DFT results

Silicon-site antimony (SbSi) in hexagonal Hf5 Si3 in P6_3/mcm (1 in 12) was studied in optB86b-vdW (remark: doubtful: it includes the strain energy of another functional's geometry), where its ΔE_sub equals 1.0 eV.
Within mBEEF, Ga substituting for Hg in Li2HgBr4 in P-42m (1 in 4) (remark: doubtful: it includes the strain energy of another functional's geometry) is found to have a ΔE_sub of 0.1 eV.
Tantalum-site zirconium (ZrTa) in tetragonal Co2 Cu1 Ta1 in P4/mmm (1 in 8) was studied in HSE06, where its ΔE_sub equals -0.4 eV.
As substituting for Te (site 2 of 6) in a sheet of Bi5SbS3Te6 (1 in 12) was studied in PBEsol, where its ΔE_sub equals 1.1 eV.